First-principles data

The recoil ejection of Si from the surface of α-cristobalite SiO2(101) with 4.9 single silanols per nm², then modified (OH replaced by Cl: 1.2 per nm²) (1.63 nm² slab at 0 K, Si launched at 30.48 eV along the outward normal from 2.77 Å below the top atom, 4 bonds to substrate O, single run) was studied in r2SCAN molecular dynamics, where its local magnetic moment in the atomic spheres of the Si at 3.81 fs equals 0.00 Bohr magnetons, its local magnetic moment in the atomic spheres of the Si at 7.98 fs equals 0.18 Bohr magnetons, its local magnetic moment in the atomic spheres of the Si at 11.64 fs equals 0.30 Bohr magnetons, its local magnetic moment in the atomic spheres of the Si at 16.37 fs equals 0.11 Bohr magnetons, its local magnetic moment in the atomic spheres of the Si at 21.75 fs equals 0.02 Bohr magnetons and its local magnetic moment in the atomic spheres of the Si at 27.96 fs equals 0.06 Bohr magnetons.
Within DFT (PBEsol), the band of the rock of CH3 bonded to C (mixed with the C-C stretch of CH3 bonded to C; the highest in wavenumber of 3 such; one mode per cell) at the reacting site before the step O-SiH2(NHtBu)* + H2O → O-SiH2(OH)* + tBuNH2 (earlier: SiH2(NHtBu)2 binds at O-H and loses NHtBu as tBuNH2) on amorphous InGaZnO4 surface model (OH coverage = 6.9 nm⁻²) (A_cell = 1.2 nm²) (remark: not checked against measurements; one small patch, and a learned potential made the glass; rough, from few k-points) is found to have a sum of the two in-plane components of the infrared intensity per cell of 26 km/mol.
an O vacancy with added H near the interface of orthorhombic Hf0.5Zr0.5O2(100) on amorphous SiO2 (1.8 Å into the orthorhombic Hf0.5Zr0.5O2 from interface 2) was studied in hybrid DFT (HSE06) (remark: one site in one model; the passivant doesn't stay bonded at the defect; its depth differs with its charge; not checked against measurements), where its binding energy (positive if bound) relative to interstitial H 6.2 Å into the orthorhombic Hf0.5Zr0.5O2 (Fermi level at the VBM of orthorhombic Hf0.5Zr0.5O2) equals 0.90 eV and its binding energy (positive if bound) relative to interstitial H 6.2 Å into the orthorhombic Hf0.5Zr0.5O2 (Fermi level at mid-gap of orthorhombic Hf0.5Zr0.5O2) equals 0.90 eV.
Within DFT (LDA), wurtzite GaN with Mg on 8.33% of the cation sites and Hf on 8.33% of the cation sites ((0001) film at +2% biaxial strain, one quasi-random Ga40Mg4Hf4N48 cell, uniform polarization reversal through the layered hexagonal structure) (remark: not checked against measurements) is found to have a ΔE_sw (switching barrier) of 338.5 meV per formula unit, an energy of the switched state relative to the initial state, with the dopant sites unchanged of 2.0 meV per formula unit and a c-axis spontaneous polarization, half the polarization change on switching of 119.9 μC/cm2.
Within rev-vdW-DF2, an adlayer of OH on Al/Cu-terminated η2-CuAl(001) (axes b < c < a) (1.23 nm² cell) (remark: the surface itself rearranges; may be far too high, as forms that rebuild the surface were set aside) is found to have a work function at a coverage of 10.6 per nm² of 3.85 eV and a mean atoms-in-molecules (Bader) net charge per adsorbate at 10.6 per square nanometre of -0.85 e.
Within hybrid DFT (HSE06), the Si(Ge)-Ga(Ge) complex in rutile GeO2 (charge 0, spin 1/2, about Cs symmetry, nucleus: O with 1 Si at 1.83 Å and 2 Ge at 1.92 Å, 2.51 Å from the atom with the most spin, mean of 2 alike) is found to have an oxygen-17 hyperfine interaction tensor eigenvalue closest to zero of 0.81 MHz, an intermediate-magnitude principal value of the ¹⁷O hyperfine tensor of 1.02 MHz, a largest-magnitude principal value of the ¹⁷O hyperfine tensor of -30.8 MHz and a core correction A_1c to the ¹⁷O Fermi-contact hyperfine coupling of 8.66 MHz.
Ag on Zr's site in monoclinic ZrO2 [P21/c] (net spin 0 μB at charge -1 and 1 μB at charge -2) was studied in hybrid DFT (HSE06) (remark: such barriers missed their lab check, and real ones can be far lower), where its electron capture barrier E_b (classical, CCD, initial charge state q = -1) equals 0.93 eV and its Marcus electron-capture barrier, q = -1 equals 0.89 eV.
Within hybrid DFT (HSE06), gallium substituting for hafnium near the interface of amorphous HfO2 on amorphous InGa3Zn2O8 (at a depth of 6.1 Å in amorphous HfO2 from interface 1, 7-fold coordinated by O) (remark: one site in one model; a metastable level; this method missed its lab check; includes rebonding) is found to have a vertical trap level E_T − E_V(a-InGa3Zn2O8) for charge 0 → -1 of 3.47 eV, a reorganization energy in the final charge state, q = 0 → -1 of 2.04 eV and a mass-weighted displacement ΔQ between charge states 0 and -1 of 9.8 amu^½ Å.
A surface Si atom (bonded to Si and 2 Ge, and to Cl of the adsorbate; 0.7 Å below the adsorbate-free surface's top heavy atom) beside intact adsorbed MoO2Cl2 on clean Si0.5Ge0.5(100)-p(2×2) with buckled dimers (areal coverage of 0.82 per square nanometer) was studied in r2SCAN ΔSCF on r2SCAN+rVV10 geometries (remark: its lab check passed, but had no case like this; one random arrangement of the alloy; at best metastable, as a reacted form is lower), where its Si 2p3/2 BE (vs. E_vac of the adsorbate-free surface, one-point calibration to experiment) equals 104.90 eV, its Si 2p3/2 core-level shift with respect to the substrate line equals 0.69 eV, its Si 2p3/2 BE shift from the substrate line (initial-state part only) equals 0.66 eV and its relaxation contribution to the Si 2p3/2 chemical shift with respect to the substrate peak equals 0.03 eV.
Within PBEsol (partly with r2SCAN force constants) + T-matrix and Boltzmann transport, Y on Ga's site in zinc-blende GaSb [F-43m] (neutral, Y relaxed off the site, like an interstitial beside a vacancy) (remark: the same calculation in r2SCAN missed its lab check; from a small supercell, whose images affect the defect strongly; the host's gap nearly or wholly closes in this functional) is found to have a lattice thermal conductivity at 300 K for a defect concentration of 1 × 10¹⁷ cm⁻³ of 29.6 W m-1 K-1, a κ_lat(300 K) at a defect concentration of 1×10¹⁸ cm⁻³ of 27.4 W m-1 K-1, a κ_ph (T = 300 K, n_def = 1 × 10¹⁹ cm⁻³) of 19.3 W m-1 K-1, a phononic thermal conductivity at 300 K with 1 × 10²⁰ defects per cubic centimeter of 9.31 W m-1 K-1 and a phonon thermal conductivity at 300 K and a defect density of 1 × 10²¹ cm⁻³ of 3.64 W m-1 K-1.
An O atom (in C4H10AlO4; bonded to O and C) of the adsorbed product of the step O-AlMe(OiPr)* + O3 → O-AlMe(OCMe2-OOOH)* (earlier: AlMe2(OiPr) monomer binds at O-H and loses Me as CH4) on hydroxylated α-Al2O3(0001) surface with 15.3 bridging OH groups per nm² (areal coverage of 0.73 per square nanometer) was studied in HSE06 ΔSCF on r2SCAN+rVV10 geometries (remark: its lab check passed, but had no case like this; the product may have lower forms; less sure, as electrons probably drifted into a level that the hole pulls down), where its O 1s BE (vs. E_vac of the adsorbate-free surface, one-point calibration to experiment) equals 537.57 eV and its O 1s core-level shift with respect to the substrate line equals 3.41 eV.
Within DFT (PBEsol), the band of the Ru-C stretch of CH3 bonded to Ru (one mode per cell) at the reacting site after the step InMe3 → InMe2* + Me* on Ru(0001) with a (2×2) O adlayer at quarter-monolayer coverage in hcp hollows (A_cell = 1.0 nm²) (remark: such values missed their lab check in r2SCAN+rVV10; another conformer than in r2SCAN+rVV10; the product may have lower forms) is found to have a harmonic frequency of 471 1/cm.
A Ga atom (bonded to 5 O; to 4 O without the defect; 2.53 Å from the defect) at an O vacancy with one H 4.1 Å away (charge -1; as H on metal; the missing O was bonded to 2 Ga and 1 Zn; the metals nearest to the vacant site are Zn at 1.3 Å, Ga at 1.4 Å, Ga at 2.5 Å, Ga at 3.3 Å and Ga at 3.7 Å) in amorphous gallium zinc oxide with an atomic Ga:Zn ratio of 2:1 was studied in LAK on r2SCAN geometries (remark: such values missed their lab check; a learned potential made the glass; metals trap two of the electrons; includes a lasting rearrangement of the glass), where its gallium-71 quadrupolar coupling C_Q equals 7.0 MHz.
Within HSE06 on r2SCAN geometries, an O atom (bonded to 3 In; to 3 In and 1 Zn without the defect; 3.51 Å from the defect) at an O vacancy holding one H (charge +1; as H on metal; the missing O was bonded to 2 Ga and 1 Zn; nearest metals Ga at 1.7 Å, Zn at 2.2 Å, Ga at 2.9 Å, Ga at 3.0 Å and Zn at 3.3 Å) in a-In–Ga–Zn–O with cation ratio In:Ga:Zn = 1:2:1 (remark: such values missed their lab check; a learned potential made the glass; includes a lasting rearrangement of the glass) is found to have an oxygen-17 quadrupolar coupling C_Q of 4.30 MHz.
SiH3Br* dissociation into SiH3* + Br* on ScSi(010) (Sc/Si termination, c < a < b setting) was studied in optB88-vdW//rev-vdW-DF2 (remark: not checked against measurements), where its reaction energy with each species adsorbed separately equals -1.29 eV.
Within ωB97X-D3(BJ), the gas-phase ligand exchange Ta((CH3)3CN)(N(CH3)2)3 + Al(CH3)2Cl → Ta((CH3)3CN)(N(CH3)2)2Cl + Al(N(CH3)2)(CH3)2 is found to have an entropy of reaction at 298 K and 1 bar of -1.4 J/(mol K) and a ΔZPE_rxn of 3.1 kJ/mol.
The N(O)-Mg(Al) complex in rhombohedral LaAlO3 (charge +4, C1 symmetry, atom: the defect's N, with 2 O and 2 La as neighbours) was studied in DFT (r2SCAN), where its single-atom spring constant k_max along the stiffest direction with all other atoms clamped equals 44.2 eV/Å², its intermediate principal value of the onsite force-constant tensor Φ_ii (all other atoms clamped) equals 39.6 eV/Å² and its lowest eigenvalue of the single-atom Hessian (all other atoms frozen) equals 15.3 eV/Å².
Within rev-vdW-DF2, the reaction ZrCpCl3* + Si* → ZrCpCl2* + SiCl* on Si-terminated ZrSi2(021) (axes c < a < b) is found to have a zirconium-chlorine distance in the activated complex (bond being broken) of 2.64 Å, a transition-state Cl–Si distance for the bond being formed of 2.46 Å, a ν_imag of the transition state (magnitude, slab frozen) of 28 1/cm, a transition-state net Bader charge of the adsorbate of -0.32 e and a ΔZPE‡ (forward) of -0.01 eV.
Within r2SCAN+rVV10, a surface Co atom (bonded to 9 Co, and to Cl of the adsorbate; 0.1 Å above the adsorbate-free surface's top heavy atom; one of 4 alike) beside intact adsorbed TaCl5 on Co(0001) (clean surface) (areal coverage of 1.19 per square nanometer) is found to have a shortest Co-Co bond distance of 2.42 Å, a Co-Co bond length (max) of 2.50 Å and a surface–adsorbate Co–Cl bond length of 2.42 Å.
Within r2SCAN on HSE06 geometries, the N(i)-Sc(Al) complex in wurtzite AlN [P63mc, #186] (charge 0, spin 1/2, about Cs symmetry, nucleus: Al with 4 N at 1.81 to 1.87 Å, 1.81 Å from the atom with the most spin, mean of 2 alike) (remark: the isotropic part lacks core polarization) is found to have a ²⁷Al isotropic hyperfine coupling constant of 42.8 MHz and a ²⁷Al dipolar hyperfine coupling b (A_∥ = a_iso + 2b) of 6.25 MHz.
a near-interface O vacancy with both H and F added, for a-SiO2 on a-InGaZnO4 (at a depth of 1.6 Å in amorphous SiO2 from interface 1) was studied in hybrid DFT (HSE06) (remark: one site in one model), where its total spin magnetic moment (q = +2) equals 0.00 Bohr magnetons.
a dangling bond on Si bonded to two C and one O, near the interface between SiO2 and the underlying 3C-SiC(001) (0.8 Å into the 3C-SiC from interface 2, total charge 0, reaction: Si• + H2 → Si-H + H) was studied in hybrid DFT (HSE06) (remark: one path at one site in one model; this method missed its lab check), where its E_IS − E(DB⁰) − E(H2, gas) equals 0.03 eV, its transition-state energy relative to the isolated neutral dangling bond and gas-phase H2 equals 1.31 eV, its final-state energy relative to the isolated neutral dangling bond and gas-phase H2 equals 1.17 eV and its ΔE of reaction, isolated reactants to isolated products equals 1.14 eV.
WF6 on clean 4H-SiC(11-20) (undissociated, 0.93 molecules/nm²) was studied in r2SCAN+rVV10 (remark: this method missed its lab check; partly dissociated, with a bond stretched by over 18%; the gap nearly closes, so it's sensitive to the cell and method; at best metastable, as a reacted form is lower in r2SCAN+rVV10), where its electronic adsorption energy ΔE_ads, exothermic negative equals -2.87 eV.
Within LC-ωPBE-D3(BJ)/SMD//B3LYP-D4 with no outer waters, the aqueous conversion of [Cd(C2H7NO)2(H2O)2]²⁺ (distorted octahedral, singlet, ligand bound by 2 alcohol OH and 2 amine N, protonated at coordinated alcohol O ×2) to [Cd(C2H7NO)2(H2O)]²⁺ (square pyramidal, singlet, ligand bound by 2 alcohol OH and 2 amine N, protonated at coordinated alcohol O ×2) (balanced by liquid water; ligand, in any protonation state: ethanolamine) (remark: not checked against measurements) is found to have a standard-state Gibbs free energy change (25 °C) of 2.5 kJ/mol.